DFT results

| Compound | Symmetry | System | measured | Functional | Result |
|---|---|---|---|---|---|
| orthorhombic bismuth trioxide (Bi2O3) | Ama2 | no spin | Bi2O3 (P21/c): cohesive energy = 1735.6 kJ/mol (298 K, standard enthalpy of atomisation); Bi2O3 (α (bismite), P21/c): density = 9.371 g/cm³ (298 K, X-ray density) | r2SCAN | density ρ 7.71 g/cm3; E_coh 3.82 eV per atom |
| orthorhombic Be2GeON2 | Cmc21 | - | - | r2SCAN | density ρ 4.40 g/cm3; formation energy ΔE_cp relative to the most competing phases 55 meV per atom; E_coh 5.43 eV per atom |
| V10Si3O16 | R-3m | - | - | r²SCAN+U | density ρ 4.78 g/cm3; formation energy ΔE_cp relative to the most competing phases 16 meV per atom |
| tetragonal V2AgAl | P4/mmm | - | - | r2SCAN | density ρ 6.51 g/cm3; E_coh 4.04 eV per atom; DOS at the Fermi level 0.44 per eV per atom |